Simulation summary

monoclinic MnCuOSe (space group P21/m) | r2SCAN+rVV10 | density 5.57 g/cm³ | energy above competing phases 79 meV/atom | cohesive energy 4.34 eV/atom | states at Fermi level 0.32 per eV per atom
tetragonal ReHgO3 (space group I4mm) | r2SCAN+rVV10 | density 8.94 g/cm³ | energy above competing phases 103 meV/atom | cohesive energy 4.78 eV/atom | states at Fermi level 0.28 per eV per atom
tetragonal CdLi2Ge (space group P4/nmm) | r²SCAN | density 4.98 g/cm³ | energy above competing phases 56 meV/atom | cohesive energy 2.30 eV/atom | states at Fermi level 0.04 per eV per atom
B14C (space group P1) | SCAN | density 2.48 g/cm³